{"compound": "Ca3SbI3", "space_group": "No. 214", "method": "DD-r2SCANH with spin-orbit coupling", "theoretical band gap [eV]": 2.86}
{"compound": "Zn2SnS4", "space_group": "I-42m", "method": "HSE06", "theoretical band gap [eV]": 2.82}
{"compound": "Mg4OSe3", "space_group": "No. 31", "method": "HSE06", "theoretical band gap [eV]": 3.10}
{"compound": "BaGeS3", "space_group": "No. 14", "method": "r2SCAN+rVV10", "theoretical band gap [eV]": 2.73}
{"compound": "sodalite-type Al6Cd4O12Te", "method": "an optimally tuned hybrid with spin-orbit coupling", "theoretical band gap [eV]": 5.13}
{"compound": "wurtzite-derived CdGeN2", "method": "r2SCAN", "theoretical band gap [eV]": 1.45}
{"compound": "ThCuAs2", "space_group": "P4/nmm", "method": "r2SCAN", "theoretical band gap [eV]": 0.00}
{"compound": "γ-V2Pb3O8", "method": "G0W0 with spin-orbit coupling", "theoretical band gap [eV]": 4.25}